compound & symmetry & case & theory & remark & result \\
\hline
Rh6 cluster on Cu(100) & - & lowest-energy isomer identified, without surface reaction & r2SCAN+rVV10 & this method missed its lab check & binding energy per atom against isolated adatoms (positive if bound) 0.82 eV; energy per atom relative to the bulk metal 0.87 eV; binding energy per atom against free atoms (positive if bound) 4.92 eV; energy to split into adsorbed clusters of 3 and 3 atoms 1.76 eV \\
pristine NiSi(010) in the Pnma setting with b as the smallest lattice parameter & - & C atom (bonded to H and 2 C, and to Ni of the surface; one of 2 alike) of intact adsorbed aniline, adsorption density 0.89 nm⁻² & PBEsol ΔSCF on r2SCAN+rVV10 geometries & its lab check passed, but had no case like this; the thin slab distorts; the surface is metastable, as it has a lower form & core-level C 1s binding energy (from the Fermi level, calibrated to one measured line) 284.54 eV \\
adsorbate-free monoclinic WO$_3$(001) surface & - & ordered monolayer of the amine C8H19N (R-NH2 → RNH2*, R = octyl), 1.84 molecules per square nanometre, with 1 in the computational cell & rev-vdW-DF2 & not checked against measurements & reaction energy per molecule (from the uncoated surface and the gas, negative if favourable) -2.10 eV; reaction energy per area (from the uncoated surface and the gas, negative if favourable) -3.9 eV/nm² \\
near-surface O diffusion into the Al-terminated Al$_3$Ta(110) slab & - & 7 O adatoms per cell (10.0 per nm²), the least tightly bound one going from its lowest-energy absorbed state up to 2.15 Å deep to the lowest-energy one 2.15–5 Å deep, the rest staying on the surface & r2SCAN+rVV10 on rescaled rev-vdW-DF2 geometries & not checked against measurements; metastable, as a structure with another adatom moved lies over 1 eV lower & overall barrier (without zero-point energy) 2.30 eV \\
rock-salt NbC & Fm$\bar{3}$m, #225 & Fuchs–Sondheimer p = 0, no grain-boundary scattering, averaged over orientations & RPBE + a Boltzmann size-effect model & not checked against measurements; its bulk resistivity comes from a calculation that missed its lab check & thin-film resistivity at 295 K (5 nm thick) 29.6 μΩ cm; thin-film resistivity at 295 K (10 nm thick) 25.8 μΩ cm; thin-film resistivity at 295 K (20 nm thick) 24.1 μΩ cm; thin-film resistivity at 295 K (50 nm thick) 23.1 μΩ cm \\
Er-doped polar orthorhombic Hf$_{0.5}$Zr$_{0.5}$O$_2$ (Pca2₁) with Er on 12.5% of cation sites and charge-compensating vacancies on 3.12% of O sites & - & zero pressure, single Hf$_{14}$Zr$_{14}$Er$_4$O$_{62}$ SQS realization, uniform (no nucleation or domain walls) switching via Pbcm with through-plane O displacement past the cations & r2SCAN+rVV10 & - & mean travel of the anions relative to the cations 0.772 Å; effective charge of an anion over its travel -2.01 e \\
hydroxylated monoclinic HfO$_2$($\bar{1}$11) surface (2.3 terminal OH/nm², 2.3 bridging OH/nm²) & - & surface Hf atom (bonded to 6 O, and to O of the adsorbate; 1.9 Å below the adsorbate-free surface's top heavy atom) beside reacted SOCl2 (split into ClOS (on Hf and O) and Cl (on Hf)), adsorption density 0.76 nm⁻² & HSE06 ΔSCF on r2SCAN+rVV10 geometries & its lab check passed, but had no case like this; other products may be lower; less sure for a transition metal in a compound & core-level Hf 4f7/2 binding-energy shift (relative to the substrate's own line) 0.17 eV \\
Ir(111), with a quarter layer of O in fcc hollows (2×2) & - & C atom (bonded to H, C and N, and to O of the surface) of intact adsorbed pyrrole, coverage 0.98 per nm² & r2SCAN+rVV10 & a bond of the surface opens & bond length C-H 1.10 Å; bond length C-C 1.54 Å; bond length C-N 1.56 Å; bond length C-O (to the surface) 1.34 Å; height above the adsorbate-free surface's top heavy atom 1.3 Å \\
amorphous InGaZnO$_4$ with a low mass density of 5.53 g cm⁻³ & - & In atom (neighbours O at 2.15, 2.18, 2.20, 2.23 and 2.33 Å; H at 1.84 Å; nearest metal In at 3.15 Å; 1.84 Å from the defect) at interstitial H (charge -1; as H on metal; nearest metals In at 1.8 Å, In at 2.3 Å, Ga at 3.2 Å, Zn at 3.5 Å and Ga at 3.5 Å) & LAK on r2SCAN geometries & such values missed their lab check, which had only other elements; a learned potential made the glass; usually not the lowest form at this charge & quadrupole coupling C_Q of ¹¹⁵In -131 MHz; field-gradient asymmetry η 0.44 \\
gas-phase conversion of AlH(CH$_3$)$_2$ to AlH(CH$_3$)I via protonolysis by HI with release of CH$_4$ & - & - & transition-state theory with Eckart tunneling on CCSD(T)//ωB97X-D3(BJ) & the same calculation in ωB97M-V missed its lab check on rates; its basis overbinds saddles with such heavy atoms, so the barrier is probably too low & log10 of the rate constant in cm³ molecule⁻¹ s⁻¹ (100 °C, high-pressure limit) -14.8; log10 of the rate constant in cm³ molecule⁻¹ s⁻¹ (200 °C, high-pressure limit) -14.4; log10 of the rate constant in cm³ molecule⁻¹ s⁻¹ (300 °C, high-pressure limit) -14.1; log10 of the rate constant in cm³ molecule⁻¹ s⁻¹ (400 °C, high-pressure limit) -13.8 \\
gas-phase reaction Fe(allyl)2 → Fe(allyl) + allyl & - & - & a collision-limit estimate on ωB97M-V//PBE0-D3(BJ) & not checked against measurements; unsure, as CCSD(T) disagrees; a ground state's spin is unsure & log10 of an upper bound on the high-pressure rate constant in s⁻¹ (200 °C) -14.4; log10 of an upper bound on the high-pressure rate constant in s⁻¹ (300 °C) -8.4; log10 of an upper bound on the high-pressure rate constant in s⁻¹ (400 °C) -4.2 \\
amorphous multicomponent oxide with In, Ga and Zn cations in a mole ratio of 2:3:1 & - & In atom (neighbours O at 2.01, 2.02, 2.11 and 2.16 Å; nearest metal Ga at 3.34 Å; 4.11 Å from the defect) at an O vacancy (charge +1; the missing O was bonded to 1 In and 2 Ga; nearest metals Ga at 1.7 Å, In at 2.1 Å, Ga at 2.3 Å, Ga at 3.2 Å and Ga at 3.7 Å) & LAK on r2SCAN geometries & a learned potential made the glass; this form is never the stable one in HSE06 & net s spin on the atom (in its PAW sphere) 0.002 electrons; net p spin on the atom (in its PAW sphere) 0.001 electrons; net d spin on the atom (in its PAW sphere) 0.000 electrons \\
amorphous Ga-Zn oxide (Ga:Zn = 1:2) & - & Ga atom (bonded to 5 O; 3.88 Å from the defect) at interstitial H (charge -1; as H on metal; nearest metals Zn at 1.7 Å, Zn at 1.7 Å, Zn at 2.6 Å, Ga at 2.6 Å and Zn at 3.4 Å) & LAK on r2SCAN geometries & such values missed their lab check; a learned potential made the glass; usually not the lowest form at this charge & quadrupole coupling C_Q of ⁷¹Ga 7.7 MHz \\
α-cristobalite SiO2(101) with 4.9 single silanols per nm² & - & Hf atom (in C4H11HfO3; bonded to 3 O, and to 2 O of the surface) of the adsorbed product of the step O-Hf(OEt)3* + H2O → O-Hf(OH)(OEt)2* + EtOH (earlier: Hf(OEt)4 monomer binds at O-H and loses OEt as EtOH), coverage 0.61 per nm² & r2SCAN ΔSCF on r2SCAN+rVV10 geometries & not checked against measurements; the product may have lower forms; less sure for a transition metal in a compound & core-level Hf 4f7/2 binding-energy shift (relative to Hf bonded to 4 O in gaseous Hf(OEt)4) 0.91 eV; initial-state part of the Hf 4f7/2 shift (relative to Hf bonded to 4 O in gaseous Hf(OEt)4) 1.42 eV; final-state (screening) part of the Hf 4f7/2 shift (relative to Hf bonded to 4 O in gaseous Hf(OEt)4) -0.51 eV \\
reaction Ti(CH3CH(CH2)CH3)F3* + H* → TiF3* + CH3CH(CH3)CH3* on Al-terminated γ-TiAl(110) & - & - & RPBE//rev-vdW-DF2 & a much lower path may exist & activation barrier from the separately adsorbed reactants 1.05 eV \\
O at an interstitial site in amorphous In-Ga-Zn oxide (In:Ga:Zn = 2:1:3 at. ratio) & - & at a site where it rests at charge 0 as a peroxide ion, with O bonded to Zn at 1.90 Å, Zn at 2.05 Å, and O bonded to Zn at 2.08 Å, Zn at 2.12 Å, In at 2.14 Å & HISS & a learned potential made the glass; not checked against measurements, and a related check on crystals missed; a single hole may be bound too weakly; one site in one model & transition level below conduction band (0/-1) 1.39 eV; transition level below conduction band (-1/-2) 1.43 eV; transition level above valence band (0/-1) 1.78 eV; transition level above valence band (-1/-2) 1.73 eV \\
gas-phase dissociative ionization e⁻ + SnCl(OMe) → Sn(OMe) + Cl⁺ + 2 e⁻ & - & - & PBE0-D3(BJ)//ωB97X-D3(BJ) & not checked against measurements & thermochemical threshold energy at 0 K 17.14 eV \\
the gas-phase reaction La(OtBu)3 + H2O → La(OH)(OtBu)2 + tBuOH & - & - & ωB97M-V//PBE0-D3(BJ) & not checked against measurements; the saddle lies below the separated products; the reactants first form a complex; the barrier from the reactants' complex may be much higher & activation enthalpy at 298 K (one step, from separated reactants) -65.4 kJ/mol; Gibbs energy of activation at 298 K and 1 bar (one step, from separated reactants) -21 kJ/mol; Gibbs energy of activation at 500 K and 1 bar (one step, from separated reactants) 10 kJ/mol; Gibbs energy of activation at 700 K and 1 bar (one step, from separated reactants) 41 kJ/mol \\
Cl adatom on Mo(321) & - & - & rev-vdW-DF2 & this method missed its lab check on binding energies & harmonic free energy of adsorption at 10 Pa (200 °C) -3.70 eV; harmonic free energy of adsorption at 10 Pa (300 °C) -3.50 eV; harmonic free energy of adsorption at 10 Pa (400 °C) -3.29 eV \\
a free-standing (111) film of 5 cation layers cut from polar orthorhombic (Pca21) ZrO2 & - & polar axis c, with 3 NH3 taken up on each face per 46 Å² cell & r2SCAN+rVV10 & not checked against measurements & effective coordination number in cation layer 1 (counted from the polarization's positive face) 6.3; effective coordination number in cation layer 2 (counted from the polarization's positive face) 6.7; effective coordination number in cation layer 3 (counted from the polarization's positive face) 6.6; effective coordination number in cation layer 4 (counted from the polarization's positive face) 6.6; effective coordination number in cation layer 5 (counted from the polarization's positive face) 6.5 \\
electron attachment to an isolated W(PF$_3$)$_2$ molecule with dissociation into neutral W(PF$_3$) and the PF$_3$⁻ anion & - & - & PBE0-D3(BJ)//ωB97X-D3(BJ) & not checked against measurements; a ground state's spin is unsure & thermochemical threshold energy at 0 K 1.95 eV \\
reaction FeF(CO)$_2$(g) → Fe(CO)$_2$(g) + F(g) & - & - & PBE0-D3(BJ)//ωB97X-D3(BJ) & not checked against measurements; the double hybrid and the other functionals disagree; a ground state's spin is unsure & bond dissociation energy at 0 K 5.01 eV \\
gas-phase reaction MgCpBr → MgCp + Br & - & - & a collision-limit estimate on CCSD(T)//PBE0-D3(BJ) & not checked against measurements & log10 of an upper bound on the high-pressure rate constant in s⁻¹ (200 °C) -29.1; log10 of an upper bound on the high-pressure rate constant in s⁻¹ (300 °C) -21.2; log10 of an upper bound on the high-pressure rate constant in s⁻¹ (400 °C) -15.6 \\
amorphous In-Ga-Zn oxide (In:Ga:Zn = 1:3:6) & - & Zn atom (bonded to 4 O; 2.40 Å from the defect) at interstitial H (charge -1; as a hydroxyl; nearest metals Zn at 2.4 Å, Zn at 2.5 Å, Ga at 2.8 Å, Ga at 2.9 Å and Zn at 2.9 Å) & r2SCAN meta-GGA & such values missed their lab check; a learned potential made the glass; it may ionize in a larger cell; metals trap two of the electrons, and in HSE06 such forms are almost never as stable as charge +1 & quadrupole coupling C_Q of ⁶⁷Zn -17.7 MHz; field-gradient asymmetry η 0.80 \\
wurtzite GaN alloyed with In at 33.3% of the cation sites & - & (0001) film, -1% epitaxial strain, one Ga$_{32}$In$_{16}$N$_{48}$ SQS supercell, single-domain state & r2SCAN+rVV10 & not checked against measurements & elastic constant C11 316 GPa; elastic constant C12 140 GPa; elastic constant C13 105 GPa; elastic constant C33 348 GPa; elastic constant C44 74 GPa \\
the reaction Sc(Me-amd)(Cp)* → Sc(Me-amd)* + (Cp)* on Al/Sc-terminated Al3Sc(111) & - & Me-amd: N,N'-dimethylacetamidinate & harmonic transition-state theory on r2SCAN+rVV10//rev-vdW-DF2 & the same calculation in rev-vdW-DF2 missed its lab check on barriers; DFT didn't follow the whole path & log10 of the forward rate constant in s⁻¹ (200 °C) -3.2; log10 of the forward rate constant in s⁻¹ (300 °C) -0.3; log10 of the forward rate constant in s⁻¹ (400 °C) 1.7; log10 of the backward rate constant in s⁻¹ (300 °C, per site at unit coverages) 6.1 \\
amorphous In-Ga oxide (In:Ga = 3:1) & - & In atom (bonded to 6 O; 3.74 Å from the defect) at interstitial H (charge -1; as a hydroxyl; nearest metals In at 2.6 Å, In at 2.6 Å, In at 2.6 Å, In at 2.8 Å and In at 3.1 Å) & HSE06 on r2SCAN geometries & such values missed their lab check, which had only other elements; a learned potential made the glass; it may ionize in a larger cell; metals trap two of the electrons, and in HSE06 such forms are almost never as stable as charge +1; includes a lasting rearrangement of the glass & quadrupole coupling C_Q of ¹¹⁵In 211 MHz \\
RhAl (CsCl prototype), Σ3 (112)[1$\bar{1}$0] symmetric tilt grain boundary, Cl on Rh site & - & substituted for the most compressed Rh atom, one solute atom per 0.87 nm² of grain boundary & r2SCAN meta-GGA & not checked against measurements & segregation energy from a substitutional site in bulk RhAl (negative if bound) -0.65 eV \\
antipolar orthorhombic (Pbca) HfO2 with La on 12.5% of the cation sites, Ti on 6.25% of the cation sites and compensating vacancies on 3.12% of the O sites & - & stress-free, one quasi-random Hf26La4Ti2O62 cell & r2SCAN+rVV10 & - & effective coordination number of La 7.2; mean bond length of La 2.436 Å; effective coordination number of Hf 6.6; mean bond length of Hf 2.127 Å; effective coordination number of Ti 4.9; mean bond length of Ti 1.944 Å \\
reaction CH$_3$CHCHCH(a) → CH$_3$CCHCH(a) + H(a) on PtSi(011), Si termination, b < a < c axis convention & - & - & rev-vdW-DF2 & not checked against measurements & reaction energy (each species adsorbed separately) 0.12 eV \\
third transition state in the aqueous cleavage of the Si-Si bond of Si(SiH3)2F-SiH3 (a cluster model of silicon) by OH⁻ & - & 3 further explicit waters, etchant at 1 mol/L, associative path; at this point: H transfer & ωB97M-V/SMD//B3LYP-D4 & - & intrinsic atomic orbital charge on the central Si 1.10 e; intrinsic atomic orbital charge on the leaving Si -0.06 e \\
zinc blende Zn0.67Mg0.33O with Be on 8.33% of the cation sites & - & stress-free, one quasi-random Zn28Mg16Be4O48 cell & r2SCAN+rVV10 & the same calculation in HSE06 missed its lab check & calculated band gap (counting any defect levels) 2.19 eV \\